DFT results

compound	space group	functional	remark	result	measured
IrSi3As2	P1	r2SCAN	-	highest lattice vibrational frequency 519 1/cm; phonon band centre 261 1/cm; first-moment Debye temperature 501 K; widest gap in the phonon density of states 43 1/cm; zero-point energy 48.5 meV per atom; heat capacity per unit mass at constant volume and 298 K 0.302 kJ/(kg K)	-
orthorhombic LiTiO(PO4)	-	r2SCAN	-	highest lattice vibrational frequency 1187 1/cm; highest zone-center longitudinal optical phonon frequency 1187 1/cm; phonon band centre 476 1/cm; first-moment Debye temperature 912 K; widest gap in the phonon density of states 104 1/cm; zero-point energy 88.4 meV per atom	-
niobium sulfide Nb2S9	P-1, no. 2	r2SCAN+rVV10	-	highest lattice vibrational frequency 561 1/cm; phonon band centre 259 1/cm; first-moment Debye temperature 498 K; widest gap in the phonon density of states 44 1/cm; zero-point energy 48.3 meV per atom; heat capacity per unit mass at constant volume and 298 K 0.497 kJ/(kg K)	-
beta-MgCl2	-	r2SCAN+rVV10	-	highest lattice vibrational frequency 402 1/cm; highest zone-center longitudinal optical phonon frequency 401 1/cm; phonon band centre 205 1/cm; first-moment Debye temperature 394 K; widest gap in the phonon density of states 0 1/cm; zero-point energy 38.2 meV per atom	-
perovskite YVO3	Pnma, no. 62	r2SCAN+U	-	highest lattice vibrational frequency 677 1/cm; highest zone-center longitudinal optical phonon frequency 665 1/cm; phonon band centre 359 1/cm; first-moment Debye temperature 688 K; widest gap in the phonon density of states 56 1/cm; zero-point energy 66.7 meV per atom	-
P	P-3m1	r2SCAN+rVV10	-	highest lattice vibrational frequency 545 1/cm; phonon band centre 287 1/cm; first-moment Debye temperature 550 K; widest gap in the phonon density of states 141 1/cm; zero-point energy 53.4 meV per atom; heat capacity per unit mass at constant volume and 298 K 0.670 kJ/(kg K)	P (red): Debye temperature 325 K (0 K)
Cu3P2S8	P-3m1, no. 164	r2SCAN+rVV10	may be too low, without LO-TO splitting	highest lattice vibrational frequency 639 1/cm	-
Nd4Si3S12	R3c	r2SCAN	-	highest lattice vibrational frequency 570 1/cm; highest zone-center longitudinal optical phonon frequency 570 1/cm; phonon band centre 239 1/cm; first-moment Debye temperature 458 K; widest gap in the phonon density of states 93 1/cm; zero-point energy 44.4 meV per atom	-
Li16Ta2ON8	R-3, no. 148	r2SCAN	-	highest lattice vibrational frequency 848 1/cm; phonon band centre 423 1/cm; first-moment Debye temperature 812 K; widest gap in the phonon density of states 38 1/cm; zero-point energy 78.7 meV per atom; heat capacity per unit mass at constant volume and 298 K 0.791 kJ/(kg K)	-
gadolinium indium oxide Gd3InO6	R-3, no. 148	r2SCAN	-	highest lattice vibrational frequency 613 1/cm; phonon band centre 294 1/cm; first-moment Debye temperature 564 K; widest gap in the phonon density of states 10 1/cm; zero-point energy 54.6 meV per atom; heat capacity per unit mass at constant volume and 298 K 0.302 kJ/(kg K)	-
bismuth manganese fluoride Bi2MnF12	P1, no. 1	r2SCAN+U	-	highest lattice vibrational frequency 724 1/cm; highest zone-center longitudinal optical phonon frequency 724 1/cm; phonon band centre 281 1/cm; first-moment Debye temperature 539 K; widest gap in the phonon density of states 27 1/cm; zero-point energy 52.2 meV per atom	-
silver cadmium aluminum telluride AgCd2AlTe4	I-42m, no. 121	r2SCAN+rVV10	-	highest lattice vibrational frequency 317 1/cm; highest zone-center longitudinal optical phonon frequency 316 1/cm; phonon band centre 123 1/cm; first-moment Debye temperature 235 K; widest gap in the phonon density of states 128 1/cm; zero-point energy 22.8 meV per atom	-
VO2F	Pnma	r2SCAN+rVV10	-	highest lattice vibrational frequency 1116 1/cm; highest zone-center longitudinal optical phonon frequency 1115 1/cm; phonon band centre 405 1/cm; first-moment Debye temperature 777 K; widest gap in the phonon density of states 184 1/cm; zero-point energy 75.4 meV per atom	-
bismuth zinc oxide Bi2ZnO6	P-31m, no. 162	r2SCAN	may be too low, without LO-TO splitting	highest lattice vibrational frequency 596 1/cm	-
Mn(N2H5)2(SO4)2	P-1	r2SCAN+U+rVV10	-	highest lattice vibrational frequency 3460 1/cm; highest zone-center longitudinal optical phonon frequency 3460 1/cm; phonon band centre 1050 1/cm; first-moment Debye temperature 2015 K; widest gap in the phonon density of states 1379 1/cm; zero-point energy 195.3 meV per atom	-
manganese aluminum oxide MnAl2O4	Imma, no. 74	r2SCAN+U	-	highest lattice vibrational frequency 838 1/cm; highest zone-center longitudinal optical phonon frequency 838 1/cm; phonon band centre 426 1/cm; first-moment Debye temperature 817 K; widest gap in the phonon density of states 0 1/cm; zero-point energy 79.2 meV per atom	-
barium bismuth oxide Ba5Bi3O	I4/mcm, no. 140	r2SCAN+rVV10	may be too low, without LO-TO splitting	highest lattice vibrational frequency 339 1/cm	-
Ca3Bi2	P-3m1	r2SCAN+rVV10	-	highest lattice vibrational frequency 223 1/cm; highest zone-center longitudinal optical phonon frequency 196 1/cm; phonon band centre 117 1/cm; first-moment Debye temperature 224 K; widest gap in the phonon density of states 17 1/cm; zero-point energy 21.7 meV per atom	-
MnP-type PdSi	-	r2SCAN	-	highest lattice vibrational frequency 383 1/cm; phonon band centre 208 1/cm; first-moment Debye temperature 399 K; widest gap in the phonon density of states 35 1/cm; zero-point energy 38.7 meV per atom; heat capacity per unit mass at constant volume and 298 K 0.337 kJ/(kg K)	-
Zn2Te3O8	C2/c, no. 15	r2SCAN	-	highest lattice vibrational frequency 761 1/cm; highest zone-center longitudinal optical phonon frequency 761 1/cm; phonon band centre 330 1/cm; first-moment Debye temperature 632 K; widest gap in the phonon density of states 10 1/cm; zero-point energy 61.3 meV per atom	-
holmium manganese gallium silicide Ho3Mn3Ga2Si	P-62m, no. 189	r2SCAN	-	highest lattice vibrational frequency 302 1/cm; phonon band centre 148 1/cm; first-moment Debye temperature 284 K; widest gap in the phonon density of states 54 1/cm; zero-point energy 27.6 meV per atom; heat capacity per unit mass at constant volume and 298 K 0.259 kJ/(kg K)	-
NiAs-type NiSe	-	r2SCAN	-	highest lattice vibrational frequency 232 1/cm; highest zone-center longitudinal optical phonon frequency 221 1/cm; phonon band centre 154 1/cm; first-moment Debye temperature 296 K; widest gap in the phonon density of states 0 1/cm; zero-point energy 28.7 meV per atom	-
α-YSF	P4/nmm, no. 129	r2SCAN	-	highest lattice vibrational frequency 440 1/cm; highest zone-center longitudinal optical phonon frequency 436 1/cm; phonon band centre 231 1/cm; first-moment Debye temperature 442 K; widest gap in the phonon density of states 0 1/cm; zero-point energy 42.9 meV per atom	-
Mn5O8	C2/m	r2SCAN+U	-	highest lattice vibrational frequency 718 1/cm; highest zone-center longitudinal optical phonon frequency 714 1/cm; phonon band centre 400 1/cm; first-moment Debye temperature 767 K; widest gap in the phonon density of states 0 1/cm; zero-point energy 74.3 meV per atom	-
RbY3F10	Fm-3m	r2SCAN	-	highest lattice vibrational frequency 543 1/cm; highest zone-center longitudinal optical phonon frequency 543 1/cm; phonon band centre 251 1/cm; first-moment Debye temperature 481 K; widest gap in the phonon density of states 54 1/cm; zero-point energy 46.6 meV per atom	-
Cu2CdGeS4	I-42m, no. 121	r2SCAN	-	highest lattice vibrational frequency 393 1/cm; highest zone-center longitudinal optical phonon frequency 388 1/cm; phonon band centre 200 1/cm; first-moment Debye temperature 383 K; widest gap in the phonon density of states 75 1/cm; zero-point energy 37.2 meV per atom	-
MgAuO2	Cmmm	r2SCAN	may be too low, without LO-TO splitting	highest lattice vibrational frequency 693 1/cm	-
Ho2Cu(SO4)2(TeO3)2	P-1	r2SCAN	-	highest lattice vibrational frequency 1247 1/cm; highest zone-center longitudinal optical phonon frequency 1247 1/cm; phonon band centre 425 1/cm; first-moment Debye temperature 816 K; widest gap in the phonon density of states 215 1/cm; zero-point energy 79.1 meV per atom	-
Pt2Sn3 intermetallic	P63/mmc, no. 194	r2SCAN	-	highest lattice vibrational frequency 187 1/cm; phonon band centre 114 1/cm; first-moment Debye temperature 219 K; widest gap in the phonon density of states 0 1/cm; zero-point energy 21.2 meV per atom; heat capacity per unit mass at constant volume and 298 K 0.162 kJ/(kg K)	-
Ba2RhO4	I41/acd	r2SCAN	may be too low, without LO-TO splitting	highest lattice vibrational frequency 610 1/cm	-
silver tantalum telluride Ag3TaTe4	P-43m, no. 215	r2SCAN+rVV10	-	highest lattice vibrational frequency 201 1/cm; highest zone-center longitudinal optical phonon frequency 201 1/cm; phonon band centre 112 1/cm; first-moment Debye temperature 215 K; widest gap in the phonon density of states 23 1/cm; zero-point energy 20.9 meV per atom	-
calcium vanadium oxide CaVO2	R-3m, no. 166	r2SCAN+U	-	highest lattice vibrational frequency 577 1/cm; phonon band centre 330 1/cm; first-moment Debye temperature 633 K; widest gap in the phonon density of states 6 1/cm; zero-point energy 61.3 meV per atom; heat capacity per unit mass at constant volume and 298 K 0.651 kJ/(kg K)	-